Relaxed structures from a DFT study of N on Si's site at the Si core of the 90° Shockley partial in SiC (F-43m)

They can include metastable forms and reference structures, such as a clean host or a free molecule. Learned potentials proposed many of the starting structures, and made any amorphous part.

The defect in the dipole's cell (C288NSi287, charge -1), relaxed in r2SCAN:
576
Lattice="15.0888 -15.1411 0.0158 16.9147 15.1411 -0.0209 0 0 12.3218" pbc="T T T"
C 12.053 -10.412 0.012
Si 13.836 -9.776 0.011
C 8.442 -7.879 0.021
C 13.822 -7.882 0.009
Si 15.607 -7.253 0.006
Si 10.238 -7.23 0.007
C 15.644 -5.363 0.007
Si 22.7 -4.794 0.018
Si 6.596 -4.698 0.011
Si 12.085 -4.708 0.006
Si 17.431 -4.735 0.002
C 22.754 -2.906 0.021
C 27.846 -2.921 0.006
C 12.19 -2.819 0.003
C 17.537 -2.845 0
Si 2.888 -2.194 0.015
Si 14.023 -2.196 0.003
Si 8.3 -2.103 0.008
C 2.643 -0.305 0.013
C 14.282 -0.314 -0.003
C 16.272 2.21 -0.006
C 27.268 2.158 0.006
Si 29.045 2.831 -0.006
C 18.149 4.732 -0.002
C 23.548 4.683 0.029
C 12.856 4.754 -0.002
Si 25.351 5.336 0.007
Si 14.619 5.372 -0.002
Si 19.946 5.354 0.004
C 14.631 7.251 0.002
C 19.963 7.25 0.003
Si 11.097 7.836 0.014
Si 16.397 7.886 -0.002
Si 21.752 7.888 0.01
C 11.08 9.704 0.043
C 16.363 9.774 -0.005
C 21.726 9.781 0.002
Si 12.826 10.348 0.003
Si 18.13 10.412 -0.005
C 18.036 12.301 -0.013
Si 14.473 12.905 -0.018
Si 6.112 0.328 0.066
Si 23.543 2.758 0.065
Si 24.524 -2.328 0.168
C 7.734 -0.419 0.223
Si 10.867 0.488 0.153
C 25.057 -0.502 0.605
C 26.593 -0.496 1.316
Si 8.801 0.479 1.272
C 13.053 -12.934 1.547
Si 14.817 -12.296 1.55
C 14.737 -10.405 1.549
C 20.028 -10.375 1.522
Si 16.506 -9.772 1.545
C 16.49 -7.884 1.545
C 21.779 -7.905 1.519
Si 18.261 -7.252 1.54
Si 23.546 -7.309 1.539
C 18.291 -5.369 1.541
Si 20.067 -4.758 1.54
Si 9.373 -4.656 1.525
Si 14.768 -4.727 1.548
C 20.149 -2.871 1.537
C 9.431 -2.755 1.481
C 14.876 -2.835 1.549
Si 11.331 -2.159 1.539
Si 16.691 -2.204 1.538
C 22.17 -0.384 1.488
C 16.932 -0.317 1.523
Si 18.756 0.31 1.496
Si 30.182 0.312 1.509
C 3.25 2.23 1.535
C 13.639 2.217 1.533
C 18.958 2.199 1.525
C 8.449 2.309 1.475
Si 15.416 2.847 1.535
Si 20.792 2.805 1.532
Si 4.981 2.891 1.51
Si 10.19 2.929 1.516
C 15.49 4.735 1.538
C 20.844 4.709 1.542
C 26.243 4.668 1.541
C 10.218 4.784 1.529
Si 6.702 5.366 1.478
Si 11.983 5.372 1.538
Si 17.27 5.367 1.538
C 17.288 7.258 1.539
Si 13.745 7.869 1.544
Si 19.07 7.892 1.54
C 13.714 9.747 1.547
C 19.04 9.787 1.538
Si 15.464 10.394 1.536
Si 20.823 10.437 1.538
C 15.373 12.281 1.524
Si 17.115 12.931 1.524
C 16.898 14.823 1.513
Si 11.131 -9.799 1.555
C 11.128 -7.883 1.552
Si 7.544 -7.224 1.563
Si 12.928 -7.25 1.551
C 23.543 -5.456 1.553
C 7.551 -5.297 1.552
C 12.964 -5.35 1.552
Si 25.291 -4.846 1.621
C 3.827 -2.813 1.561
Si 21.924 -2.276 1.551
Si 26.967 -2.332 1.554
Si 5.628 -2.119 1.556
C 11.757 -0.309 1.593
C 5.257 -0.247 1.624
Si 3.463 0.343 1.572
Si 13.489 0.323 1.555
Si 26.27 2.729 1.553
Si 22.653 5.331 1.568
C 11.987 7.238 1.552
C 22.666 7.252 1.552
C 25.265 -3 1.712
C 24.383 2.107 1.657
Si 23.919 0.231 1.868
Si 8.615 -2.088 3.032
C 9.16 -0.273 2.977
C 29.286 -0.335 3.012
Si 21.338 0.267 3.017
Si 27.407 0.265 2.964
Si 7.574 2.947 2.998
C 7.576 4.802 3.028
C 15.711 -12.926 3.091
Si 17.462 -12.286 3.091
C 12.049 -10.419 3.092
C 17.393 -10.401 3.085
Si 13.834 -9.78 3.089
Si 19.15 -9.764 3.072
C 8.441 -7.883 3.101
C 13.822 -7.885 3.09
C 19.131 -7.89 3.076
Si 15.607 -7.254 3.086
Si 20.897 -7.284 3.065
Si 10.236 -7.227 3.093
C 15.644 -5.364 3.086
C 20.905 -5.423 3.076
C 10.259 -5.308 3.087
Si 22.67 -4.851 3.085
Si 12.079 -4.702 3.095
Si 17.43 -4.735 3.082
Si 6.655 -4.624 3.095
C 22.677 -3.023 3.086
C 27.851 -2.903 3.101
C 12.17 -2.807 3.107
C 17.532 -2.846 3.08
C 6.653 -2.658 3.094
Si 2.87 -2.195 3.089
Si 14.021 -2.189 3.094
Si 19.323 -2.225 3.075
C 2.604 -0.307 3.098
C 14.299 -0.306 3.111
C 19.542 -0.336 3.055
Si 0.82 0.322 3.077
Si 10.895 0.345 3.113
Si 16.1 0.324 3.084
C 11.024 2.237 3.054
C 16.283 2.212 3.073
C 21.656 2.156 3.095
C 27.244 2.164 3.066
C 5.818 2.352 3.064
Si 18.083 2.841 3.07
Si 29.034 2.821 3.062
Si 12.79 2.853 3.071
C 12.847 4.735 3.078
C 18.157 4.736 3.076
C 23.545 4.682 3.13
Si 25.351 5.332 3.089
Si 9.34 5.392 3.061
Si 14.616 5.362 3.078
Si 19.955 5.36 3.081
C 9.338 7.248 3.075
C 14.628 7.244 3.082
C 19.976 7.266 3.08
Si 11.106 7.842 3.096
Si 16.395 7.883 3.079
Si 21.772 7.911 3.086
C 11.092 9.697 3.126
C 16.36 9.77 3.077
C 21.764 9.832 3.078
Si 12.828 10.356 3.092
Si 18.126 10.408 3.074
C 18.026 12.295 3.067
Si 14.469 12.917 3.056
Si 6.008 0.494 3.19
Si 23.532 2.759 3.185
Si 24.358 -2.351 3.265
C 23.845 -0.515 3.73
Si 8.111 0.516 4.236
C 22.304 -0.504 4.402
C 26.737 -0.38 4.549
C 8.433 2.33 4.528
C 13.038 -12.937 4.626
Si 14.81 -12.3 4.63
C 14.734 -10.408 4.631
C 20.026 -10.361 4.622
Si 11.149 -9.776 4.635
Si 16.504 -9.774 4.626
C 11.139 -7.868 4.634
C 16.488 -7.886 4.626
C 21.776 -7.876 4.609
Si 18.259 -7.256 4.618
Si 23.546 -7.285 4.628
Si 7.544 -7.223 4.64
Si 12.934 -7.244 4.631
C 18.287 -5.376 4.621
C 23.545 -5.43 4.639
C 7.55 -5.294 4.638
C 12.971 -5.349 4.632
Si 20.061 -4.771 4.617
Si 9.366 -4.652 4.636
Si 14.773 -4.727 4.628
C 20.136 -2.895 4.617
C 3.811 -2.827 4.626
C 14.883 -2.838 4.63
C 9.408 -2.73 4.639
Si 21.907 -2.332 4.608
Si 26.962 -2.273 4.631
Si 16.694 -2.204 4.623
Si 5.583 -2.136 4.628
C 16.932 -0.317 4.625
Si 3.423 0.337 4.645
Si 18.736 0.314 4.603
Si 30.158 0.31 4.576
C 3.251 2.231 4.62
C 13.644 2.222 4.616
C 18.946 2.205 4.616
Si 15.423 2.847 4.614
Si 20.773 2.82 4.62
Si 26.34 2.809 4.639
Si 4.977 2.91 4.611
Si 10.192 2.9 4.584
C 15.494 4.736 4.618
C 20.838 4.721 4.627
C 26.279 4.714 4.625
C 10.215 4.768 4.598
Si 22.646 5.345 4.65
Si 6.694 5.405 4.575
Si 11.982 5.368 4.619
Si 17.274 5.366 4.617
C 11.987 7.235 4.633
C 17.29 7.257 4.619
C 22.664 7.262 4.633
Si 13.747 7.867 4.624
Si 19.071 7.89 4.62
C 13.718 9.742 4.626
C 19.039 9.783 4.615
Si 15.464 10.397 4.615
Si 20.819 10.428 4.615
C 15.372 12.287 4.604
Si 17.115 12.933 4.604
C 16.891 14.826 4.594
Si 25.302 -4.828 4.68
C 25.28 -2.975 4.738
Si 11.301 -2.149 4.661
C 5.165 -0.275 4.681
C 11.619 -0.271 4.705
Si 13.447 0.337 4.653
C 24.557 2.142 4.742
Si 24.99 0.258 4.953
C 7.809 -0.275 5.923
Si 21.511 0.259 6.048
Si 8.321 -2.114 6.102
C 19.632 -0.339 6.102
C 29.364 -0.338 6.131
Si 27.57 0.264 6.084
C 21.689 2.158 6.137
C 5.873 2.267 6.135
C 11.081 2.349 6.136
Si 7.584 2.953 6.065
C 7.573 4.806 6.106
Si 9.341 5.389 6.133
C 9.34 7.244 6.149
C 18.038 12.304 6.148
Si 14.474 12.908 6.145
C 15.711 -12.925 6.173
Si 17.462 -12.285 6.172
C 12.054 -10.412 6.176
C 17.394 -10.397 6.167
Si 13.837 -9.776 6.173
Si 19.148 -9.743 6.157
C 8.442 -7.875 6.182
C 13.824 -7.881 6.172
C 19.137 -7.869 6.159
Si 15.608 -7.253 6.168
Si 20.906 -7.255 6.153
Si 10.238 -7.225 6.176
C 15.645 -5.362 6.169
C 20.928 -5.381 6.162
C 10.266 -5.307 6.173
Si 22.701 -4.79 6.179
Si 6.605 -4.682 6.177
Si 12.087 -4.707 6.174
Si 17.432 -4.735 6.163
C 22.754 -2.902 6.182
C 27.848 -2.916 6.168
C 6.53 -2.793 6.173
C 12.19 -2.817 6.178
C 17.538 -2.845 6.162
Si 2.887 -2.189 6.176
Si 14.027 -2.195 6.173
Si 19.336 -2.223 6.151
C 2.641 -0.301 6.209
C 14.281 -0.312 6.183
Si 0.826 0.324 6.173
Si 16.083 0.323 6.161
Si 6.058 0.371 6.171
C 16.276 2.212 6.159
C 27.269 2.159 6.168
Si 18.076 2.843 6.155
Si 23.543 2.759 6.226
Si 29.045 2.832 6.158
Si 12.828 2.899 6.152
C 18.152 4.735 6.161
C 23.549 4.685 6.191
C 12.869 4.766 6.159
Si 25.352 5.338 6.168
Si 14.629 5.378 6.159
Si 19.949 5.358 6.166
C 14.638 7.257 6.164
C 19.967 7.256 6.164
Si 11.104 7.851 6.175
Si 16.402 7.89 6.159
Si 21.758 7.895 6.17
C 11.083 9.715 6.205
C 16.366 9.778 6.157
C 21.734 9.796 6.16
Si 12.829 10.355 6.164
Si 18.133 10.414 6.154
Si 24.524 -2.326 6.33
Si 10.91 0.501 6.279
C 25.057 -0.501 6.766
Si 8.805 0.536 7.244
C 26.592 -0.494 7.478
C 22.172 -0.383 7.649
C 8.457 2.348 7.558
C 13.055 -12.934 7.71
Si 14.819 -12.295 7.714
C 14.739 -10.405 7.712
C 20.029 -10.365 7.684
Si 11.131 -9.798 7.717
Si 16.508 -9.772 7.708
C 11.129 -7.879 7.715
C 16.492 -7.884 7.707
C 21.775 -7.881 7.689
Si 18.263 -7.252 7.702
Si 23.546 -7.298 7.704
Si 7.547 -7.219 7.724
Si 12.929 -7.249 7.714
C 18.293 -5.37 7.703
C 23.543 -5.448 7.716
C 7.552 -5.286 7.715
C 12.966 -5.349 7.716
Si 20.068 -4.757 7.704
Si 14.771 -4.728 7.711
Si 9.361 -4.62 7.696
C 20.151 -2.871 7.699
C 3.838 -2.799 7.72
C 14.878 -2.836 7.714
C 9.393 -2.659 7.659
Si 21.925 -2.275 7.713
Si 26.967 -2.33 7.715
Si 16.693 -2.205 7.702
Si 5.631 -2.127 7.742
Si 11.321 -2.142 7.705
C 16.933 -0.318 7.691
Si 13.462 0.328 7.736
Si 18.757 0.31 7.66
Si 30.182 0.313 7.676
Si 3.524 0.353 7.745
C 3.266 2.233 7.694
C 13.64 2.219 7.699
C 18.958 2.199 7.689
Si 26.27 2.73 7.714
Si 15.418 2.848 7.7
Si 20.793 2.806 7.694
Si 4.988 2.905 7.673
Si 10.2 2.954 7.655
C 15.492 4.736 7.701
C 20.846 4.711 7.704
C 26.243 4.67 7.702
C 10.22 4.801 7.683
Si 22.654 5.334 7.73
Si 6.694 5.403 7.653
Si 11.987 5.38 7.697
Si 17.272 5.369 7.7
C 11.99 7.244 7.711
C 17.291 7.261 7.701
C 22.668 7.258 7.713
Si 13.748 7.873 7.704
Si 19.073 7.896 7.702
C 13.716 9.75 7.708
C 19.046 9.794 7.698
Si 15.466 10.397 7.697
Si 20.83 10.442 7.7
C 15.376 12.283 7.686
Si 17.117 12.933 7.687
C 16.899 14.824 7.686
Si 25.293 -4.842 7.783
C 11.693 -0.292 7.778
C 5.422 -0.229 7.813
C 24.383 2.108 7.818
C 25.265 -2.997 7.874
Si 23.92 0.232 8.029
C 8.876 -0.094 9.081
Si 27.405 0.265 9.125
Si 7.586 2.929 9.114
C 17.396 -10.401 9.247
Si 19.152 -9.764 9.239
C 19.132 -7.89 9.241
Si 15.608 -7.256 9.247
Si 20.897 -7.282 9.237
C 15.646 -5.366 9.247
C 20.905 -5.421 9.243
C 10.253 -5.287 9.245
Si 17.431 -4.736 9.244
C 22.677 -3.023 9.249
C 17.535 -2.849 9.242
Si 19.325 -2.226 9.237
Si 8.546 -2.018 9.245
C 19.545 -0.337 9.217
C 29.282 -0.336 9.173
Si 0.845 0.325 9.237
Si 16.09 0.322 9.247
Si 21.339 0.267 9.179
C 11.008 2.243 9.194
C 16.279 2.211 9.238
C 27.244 2.164 9.227
C 5.825 2.368 9.226
Si 18.081 2.84 9.233
Si 29.035 2.821 9.223
Si 12.78 2.851 9.23
C 12.839 4.731 9.237
C 18.156 4.735 9.238
C 7.575 4.793 9.178
Si 25.352 5.334 9.249
Si 9.332 5.384 9.219
Si 14.611 5.36 9.24
Si 19.954 5.36 9.243
C 9.338 7.242 9.236
C 14.626 7.243 9.243
C 19.976 7.266 9.242
Si 16.395 7.883 9.241
Si 21.772 7.911 9.249
C 16.362 9.772 9.237
C 21.764 9.833 9.241
Si 18.129 10.411 9.237
C 18.035 12.301 9.227
Si 14.468 12.916 9.218
C 15.722 -12.925 9.252
Si 17.474 -12.286 9.255
C 12.05 -10.419 9.252
Si 13.835 -9.78 9.251
C 8.442 -7.88 9.26
C 13.823 -7.885 9.25
Si 10.234 -7.217 9.251
Si 22.67 -4.851 9.25
Si 12.078 -4.695 9.256
Si 6.656 -4.63 9.263
C 27.85 -2.905 9.262
C 12.16 -2.801 9.267
C 6.643 -2.676 9.261
Si 2.882 -2.191 9.256
Si 14.014 -2.192 9.257
C 2.655 -0.301 9.258
C 14.278 -0.308 9.276
Si 10.768 0.376 9.273
C 21.657 2.156 9.257
Si 23.532 2.759 9.346
C 23.545 4.683 9.291
Si 11.104 7.838 9.257
C 11.091 9.694 9.287
Si 12.827 10.354 9.253
Si 24.358 -2.351 9.427
Si 6.181 0.571 9.41
C 23.845 -0.516 9.892
N 7.937 0.754 9.875
C 22.304 -0.505 10.564
C 8.374 2.126 10.576
C 26.735 -0.382 10.709
Si 30.16 0.309 10.732
Si 10.145 2.821 10.723
Si 6.705 5.374 10.738
C 16.895 14.824 10.743
C 13.04 -12.938 10.784
Si 14.813 -12.3 10.789
C 14.734 -10.409 10.79
C 20.03 -10.365 10.788
Si 11.149 -9.775 10.793
Si 16.505 -9.775 10.787
C 11.138 -7.868 10.788
C 16.488 -7.887 10.787
C 21.78 -7.896 10.775
Si 18.259 -7.257 10.781
Si 23.546 -7.297 10.792
Si 7.545 -7.226 10.802
Si 12.934 -7.244 10.789
C 18.287 -5.377 10.784
C 23.545 -5.438 10.802
C 7.551 -5.303 10.797
C 12.971 -5.35 10.788
Si 20.061 -4.771 10.781
Si 25.301 -4.834 10.842
Si 14.773 -4.728 10.787
Si 9.356 -4.634 10.796
C 20.136 -2.896 10.78
C 3.82 -2.819 10.789
C 14.883 -2.841 10.787
C 9.387 -2.7 10.805
Si 21.907 -2.332 10.771
Si 26.961 -2.276 10.792
Si 16.693 -2.206 10.782
Si 5.606 -2.144 10.793
Si 11.271 -2.145 10.82
C 5.293 -0.266 10.817
C 16.933 -0.32 10.78
Si 3.494 0.339 10.801
Si 13.402 0.337 10.807
Si 18.736 0.313 10.762
C 3.266 2.23 10.781
C 13.623 2.218 10.775
C 18.945 2.204 10.776
Si 15.411 2.843 10.775
Si 20.772 2.819 10.781
Si 26.339 2.809 10.799
Si 4.991 2.908 10.786
C 10.178 4.712 10.753
C 15.487 4.732 10.779
C 20.837 4.72 10.788
C 26.278 4.713 10.785
Si 11.96 5.338 10.779
Si 22.646 5.344 10.811
Si 17.269 5.364 10.779
C 11.974 7.214 10.793
C 17.287 7.255 10.78
C 22.664 7.26 10.794
Si 13.739 7.855 10.785
Si 19.07 7.889 10.782
C 13.713 9.734 10.787
C 19.04 9.784 10.776
Si 15.462 10.393 10.776
Si 20.822 10.431 10.781
C 15.372 12.284 10.763
Si 17.116 12.932 10.764
C 25.279 -2.979 10.899
C 11.532 -0.262 10.853
C 24.557 2.142 10.902
Si 24.989 0.258 11.114
Si 21.511 0.258 12.208
Si 27.57 0.263 12.243
Si 7.591 2.81 12.224
C 15.712 -12.927 12.329
Si 17.463 -12.288 12.332
C 17.394 -10.398 12.326
Si 19.149 -9.747 12.318
C 19.136 -7.871 12.321
Si 20.908 -7.266 12.313
C 20.928 -5.389 12.323
C 10.269 -5.321 12.319
C 6.511 -2.835 12.321
Si 19.335 -2.223 12.312
C 19.631 -0.339 12.261
C 29.364 -0.34 12.287
Si 0.83 0.321 12.315
Si 16.081 0.321 12.309
C 5.861 2.231 12.311
C 21.688 2.157 12.298
C 11.047 2.331 12.295
Si 18.073 2.841 12.314
Si 12.8 2.886 12.312
C 7.587 4.714 12.25
Si 9.334 5.35 12.295
C 9.336 7.217 12.31
